Simulation summary

[HSE06 on r²SCAN geometries] underdense amorphous InGaZnO4 of density 5.24 g/cm³, O atom (bonded to 1 In, 1 Ga and 2 Zn; 2.81 Å from the defect) at an O vacancy holding one H (charge +1; as H on metal; the missing O was bonded to 1 In, 2 Ga and 1 Zn; nearest metals Ga at 2.0 Å, Ga at 2.0 Å, Zn at 2.1 Å, In at 2.4 Å and Zn at 3.7 Å) (remark: such values missed their lab check; a learned potential made the glass; the structure isn't a minimum in HSE06): quadrupole coupling C_Q of ¹⁷O = -3.37 MHz